Simulation summary

Hf2Zr4Ru5Pd2Ag2(001) slab (space group I4/mmm, #139), slab: large / BEEF-vdW, on RPBE's structures / adsorption energy of H by BEEF-vdW 0.52 eV / adsorption energy of OH by BEEF-vdW 0.52 eV / adsorption energy of H less that of OH by BEEF-vdW 0.00 eV
Ni12GaB5 (space group Immm), (111) surface / BEEF-vdW, on RPBE's structures / adsorption energy of H by BEEF-vdW -0.47 eV / adsorption energy of CO by BEEF-vdW -1.51 eV / adsorption energy of H less that of CO by BEEF-vdW 1.03 eV
VGaGe (space group Fdd2), (110) surface, slab: large / BEEF-vdW, on RPBE's structures / adsorption energy of H by BEEF-vdW -0.32 eV / adsorption energy of N by BEEF-vdW -1.03 eV / adsorption energy of H less that of N by BEEF-vdW 0.71 eV
Zr2TiC3 (space group P-3m1), (10-12) surface / BEEF-vdW, on RPBE's structures / adsorption energy of H by BEEF-vdW -0.61 eV / adsorption energy of OH by BEEF-vdW -0.27 eV / adsorption energy of H less that of OH by BEEF-vdW -0.34 eV
xifengite (Fe5Si3), (0001) surface / BEEF-vdW, on RPBE's structures / adsorption energy of H by BEEF-vdW -0.43 eV / adsorption energy of N by BEEF-vdW 0.15 eV / adsorption energy of H less that of N by BEEF-vdW -0.58 eV
MgPd2In(114) slab (space group I4/mmm, #139), slab: large / BEEF-vdW, on RPBE's structures / adsorption energy of H by BEEF-vdW -0.07 eV / adsorption energy of CO by BEEF-vdW -0.66 eV / adsorption energy of H less that of CO by BEEF-vdW 0.59 eV
Ti3NbGaGe7(130) slab (space group C2, #5), slab: large / BEEF-vdW, on RPBE's structures / adsorption energy of H by BEEF-vdW -0.18 eV / adsorption energy of N by BEEF-vdW -0.80 eV / adsorption energy of H less that of N by BEEF-vdW 0.62 eV
Cu3SbTe4(112) slab (space group I-42m, #121), slab: large / BEEF-vdW, on RPBE's structures / adsorption energy of H by BEEF-vdW -0.11 eV / adsorption energy of CO by BEEF-vdW -0.58 eV / adsorption energy of H less that of CO by BEEF-vdW 0.47 eV